* substitutional nitrogen impurity (N_O) in amorphous InGaZnO4 prepared by melt quenching at 3 K/ps, EF at CBM, vs. ½N2 and ½O2, original O-site coordination: 1 Zn (1.97 Å) + 3 In (2.10, 2.27, 2.45 Å): HSE06 (remark: a learned potential made the glass; not checked against measurements, and a related check on crystals missed; one site in one model) ΔEf (charge +1) 5.49 eV, ΔEf (charge -1) 3.87 eV
* wurtzite AlN with Zn on 8.33% of the cation sites and Ti on 8.33% of the cation sites, (0001) film at -1% biaxial strain, one quasi-random Al40Zn4Ti4N48 cell: LDA (remark: the same calculation in r2SCAN+rVV10 missed its lab check) k_t² 7.2 %
* Σ5 (001) twist grain boundary in bcc Mo: r2SCAN (remark: not checked against measurements) interfacial work of separation 4.71 J/m^2
* gaseous SiMe2(iBu), name: isobutyldimethylsilicon: ωB97M-V without VV10//ωB97X-D3(BJ) (remark: not checked against measurements) orientationally averaged static electronic polarizability 16.3 Å^3
* inward migration of atomic oxygen at the (111) surface of rhodium, weakest-bound of 6 O adatoms per supercell (10.6 atoms/nm²), from its preferred subsurface site in the top 2.15 Å to its preferred site 2.15 to 4.3 Å below the surface, others still adsorbed: RPBE on rescaled rev-vdW-DF2 geometries (remark: not checked against measurements) effective barrier for the overall process, ZPE not included 1.83 eV
* amorphous InGaZnO_x (In/Ga/Zn molar ratio 3/2/1), O atom (bonded to 2 In and 1 Ga; 3.15 Å from the defect) at interstitial H (charge -1; as H on metal; nearest metals Zn at 1.8 Å, In at 1.9 Å, Ga at 2.9 Å, Zn at 3.1 Å and In at 3.1 Å): r2SCAN (remark: such values missed their lab check; a learned potential made the glass; usually not the lowest form at this charge) electric quadrupole coupling constant C_Q of the O-17 nucleus 5.97 MHz, quadrupolar asymmetry 0.18
* reaction [V(H2O)6]³⁺ + F⁻ ⇌ [VF(H2O)5]²⁺ + H2O in aqueous solution: r2SCAN-D4/SMD//B3LYP-D4 with 12 explicit outer waters (remark: the same calculation in ωB97M-V/SMD missed its lab check; the method's mean absolute error on like measurements is 1.9 log units) log10 of the stability constant at 25 °C 4.1
* gas-phase reaction HfCpCl3 + SiF(OSiH3)3 → HfCpCl2F + SiCl(OSiH3)3, second reactant: a molecular model of a fluoride; surface modeled: silica: PW6B95-D3(BJ)//ωB97X-D3(BJ) (remark: not checked against measurements; the saddle lies below the separated products; another of the model's groups binds in the highest saddle, which may lie too low) enthalpic barrier at 298 K from infinitely separated reactants along the singlet reaction path 35.5 kJ/mol